DFT results

rVV10 run on rhombohedral Lu5N4 (R-3m) finished: mean density of states in a window of roughly ±0.2 eV centred on E_F = 0.329 states/eV per atom
DFT-r2SCAN run on tetragonal Ga4SnSb2Te (I-42m) finished: harmonic mean of the directional hole effective masses = 0.073 m0
mBEEF run on BaSrMgP2 (Cmc21) finished: effective mass of electrons = 0.41 m0
DFT-r2SCAN run on monoclinic Pd4InGaAl4 (C2/m) finished: cell volume per atom = 16.7 Å^3/atom
SevenNet-l3i5 (machine-learned potential) run on tetragonal HgZnSi2Bi4 (I-4) finished: second-order elastic constant C44 = 10.38 GPa, Poisson's ratio (Voigt–Reuss–Hill average) = 0.390, speed of sound (longitudinal, polycrystalline) = 2.626 km s⁻¹, S-wave velocity of the polycrystalline material = 1.116 km s⁻¹, Debye temperature Θ_D from the average sound velocity = 115.9 K
r2SCAN+D3(BJ) run on Sn3S4Se2 (C2/m), -4.5% uniaxial strain along [010], other dimensions held finished: frequency of the lowest Γ-point optical mode (negative values denote imaginary frequencies) = 51.76 1/cm
PBEsol+DMFT run on monoclinic FeNi2S4 (C2/m) finished: theoretical band gap = 0.00 eV
DFT-PBEsol run on hexagonal PtCd5 (P-6m2) finished: c-axis resistivity–mean free path product = 12.33 10⁻¹⁶ Ω m²